DFT results

Within r²SCAN, the (101) surface of Ba$_2$Rh$_3$IrGe$_4$ (space group P-4m2) (half a layer of Ba termination above 2 Rh) is found to have a workfunction of 2.58 eV.
F on O's site in BaTiO3 (space group Amm2) (site 4e at 0.5 0.24 0.27, in the growth that favours it most) was studied in r2SCAN with HSE06 band edges (remark: further charges may be stable; By its imaginary polar vibration the perfect crystal would distort at 0 K, and these numbers are for the undistorted form), where its energy of formation for net charge +1 with the electron chemical potential at the VBM equals -3.35 eV.
SbOF$_3$ (space group P2$_1$/c) was studied in r2SCAN+rVV10, where its enthalpy of formation equals -2.12 eV atom⁻¹.
A Bi interstitial (Bi$_{i}$) in Y$_3$Au$_3$Bi$_4$ (space group I-43d) (under the most favorable growth conditions for the defect) was studied in r2SCAN+rVV10 with HSE06 band edges (remark: further charges may be stable), where its formation energy ΔE$_f$ with the Fermi level at the center of the bandgap equals 2.61 eV.
The (101) surface of UNi2Ge2 (space group I4/mmm) (ending in U over Ni and, on the other side, ending in Ni over Ge) was studied in r²SCAN, where its averaged surface energy E$_{surf}$ equals 1.65 J m⁻² and its average of the principal surface stresses (mean of both faces, tension positive) equals 0.4 N/m.
The (100) surface of SnSO$_4$ (space group Pnma) (O (out of SO) termination above S (out of SO) and 2 O, from the bulk band edges) was studied in r2SCAN+rVV10, where its valence band maximum below the vacuum level equals 8.26 eV.
Within r2SCAN+U, BaYFe$_2$O$_5$ (space group P4/mmm) is found to have a net magnetization of 0.00 Bohr magnetons per atom.
Within r2SCAN+rVV10, the (010) surface of CsCu$_2$Br$_3$ (space group Cmcm) (half a layer of Cu termination above 2 Br) is found to have an outward relaxation of surface Cu atoms relative to the slab center of -0.66 Å.
Within r2SCAN+rVV10, Ba8Pt3Ag (space group R-3m) is found to have an exfoliation energy of 31.5 meV Å⁻², an exfoliation energy of 194 meV atom⁻¹, a single-layer electronic density of states at the Fermi energy of 0.86 per eV per atom, a monolayer work function of 2.62 eV and a monolayer total magnetic moment of 0.96 μB per formula unit.
Within r²SCAN, the (100) surface of Ti2Si (space group I4/mcm) (ending in Ti over Si) is found to have an average surface stress (f$_{xx}$ + f$_{yy}$)/2 (positive in tension) of 0.1 N/m.
Within DD-RSH-CAM, Al on Bi's site in Bi3Al5O12 (space group Ia-3d) (remark: further charges may be stable) is found to have a (-2/0) defect level above the top of the valence band of 3.92 eV and a (-2/0) defect level below the bottom of the conduction band of 1.27 eV.
Within r²SCAN, Ca$_2$BiPtO$_6$ (space group P2$_1$/c) is found to have a cell volume per atom of 13.0 Å3/atom.
Within HSE, F on S's site in Cu2HgGeSeS3 (space group Cm) (site 4b at 0.35 0.28 0.22) is found to have a (0/+1) defect level above the top of the valence band of 0.94 eV and a (0/+1) defect level below the bottom of the conduction band of 0.00 eV.
Within r2SCAN with HSE06 band edges, C on N's site in Li8N2Se (space group I41md) is found to have a (+2/+3) defect level above the top of the valence band of 0.93 eV, a (+2/+3) defect level below the bottom of the conduction band of 2.07 eV, a (0/+2) defect level above the top of the valence band of 1.20 eV, a (0/+2) defect level below the bottom of the conduction band of 1.80 eV, a (-1/0) defect level above the top of the valence band of 2.13 eV and a (-1/0) defect level below the bottom of the conduction band of 0.87 eV.
O on the F site (O$_{F}$) in SnF$_4$ (space group I4/mmm) (Wyckoff 4c, x = 0, y = 0.5, z = 0) was studied in r2SCAN+rVV10 with HSE06 band edges (remark: further charges may be stable), where its zero-phonon transition energy for hole capture by the q = -1 defect equals 3.41 eV, its structural relaxation energy after a defect of charge -1 captures a hole equals 1.64 eV, its mean energy of the phonons coupled to hole capture by a centre of charge -1 equals 39 meV, its lower bound to the Huang-Rhys S factor for hole capture at a centre in charge state -1 equals 41.5, its classical barrier for nonradiative hole capture in charge state -1 equals 0.48 eV and its photoluminescence peak energy for radiative recombination of a valence-band hole with the defect in charge state -1 equals 1.77 eV.
Within r2SCAN with HSE06 band edges, Ag vacancy in Ag2PSe3 (space group P212121) (site 4a at 0.23 0.29 0.37, in the growth that favours it most) (remark: From another starting structure this defect rearranged the whole cell, so a lower form exists, its energies are upper limits, and its levels may be wrong) is found to have a formation energy ΔE$_f$ with the Fermi level at the center of the bandgap of -0.37 eV.
Within r2SCAN with HSE06 band edges, a F vacancy (V$_{F}$) in Ba$_3$AlF$_9$ (space group Pnma) (Wyckoff 4c, x = 0.36, y = 0.25, z = 0.65) is found to have a number of unpaired spins in charge state +1 of 0.00, a number of unpaired spins in charge state 0 of 1 and a number of unpaired spins in charge state -1 of 0.00.
The (05-54) surface of Ba$_3$GdInS$_6$ (space group R-3c) (S termination above S and S) was studied in r2SCAN+rVV10, where its outward relaxation of surface S atoms relative to the slab center equals -0.04 Å.
A Se vacancy (V$_{Se}$) in GeIrSe (space group P2$_1$) (Wyckoff site 2a, (x, y, z) = (0.15, 0.75, 0.62), atomic chemical potentials minimizing the defect formation energy) was studied in r2SCAN with HSE06 band edges (remark: further charges may be stable), where its formation energy ΔE$_f$ with the Fermi level at the center of the bandgap equals 2.24 eV.
A random solid solution of Pb$_{0.629}$Cd$_{0.371}$Se (space group Fm-3m) was studied in r2SCAN+rVV10, where its mixing energy equals 16.6 meV atom⁻¹, its regular-solution interaction parameter equals 0.142 eV per shared site, its D$_{calc}$ equals 7.85 g/cc and its (V − V$_{Vegard}$)/V$_{Vegard}$ equals 0.3 %.
The (10-11) surface of BaMo$_6$S$_8$ (space group R-3) (S termination above Mo) was studied in r²SCAN, where its workfunction equals 5.47 eV.
An O vacancy (V$_{O}$) in Zr$_3$SiO$_8$ (space group I-42m) (crystallographic site 8i, (x, y, z) = (0.2, 0.2, 0.42)) was studied in HSE, where its (0/+2) defect level above the top of the valence band equals 4.06 eV, its (0/+2) defect level below the bottom of the conduction band equals 1.59 eV, its (-1/0) defect level above the top of the valence band equals 5.13 eV and its (-1/0) defect level below the bottom of the conduction band equals 0.52 eV.
Within r²SCAN, the (001) surface of YCuZn (space group C2/m) (YCu termination above Zn) is found to have an outward relaxation of surface Cu atoms relative to the slab center of -0.34 Å and an outward relaxation of surface Y atoms relative to the slab center of -0.05 Å.
The (001) surface of AgInGa4Te8 (space group C2) (ending in Te over Ga, Te and Te, from the bulk band edges) was studied in HSE, where its EA equals 4.30 eV.